Relaxed structures from a DFT study of the gas-phase protolysis Sn(CH3)4 + PH3 → Sn(CH3)3(PH2) + CH4

They can include metastable forms and fragments. Learned potentials proposed many of the starting structures.

A free molecule (3 C, 11 H, 1 P and 1 Sn atoms, singlet), relaxed in ωB97X-D3(BJ):
16
pbc="F F F"
Sn 0.088 -0.11 0.06
C 1.907 0.623 -0.781
H 2.771 0.27 -0.198
H 2.023 0.277 -1.819
H 1.913 1.724 -0.78
C -1.572 0.586 -1.086
H -2.514 0.201 -0.667
H -1.49 0.243 -2.128
H -1.611 1.686 -1.082
C -0.101 0.541 2.083
H -1.028 0.153 2.53
H 0.749 0.185 2.683
H -0.127 1.64 2.131
P 0.189 -2.594 0.056
H -0.002 -2.688 -1.348
H -1.194 -2.736 0.345
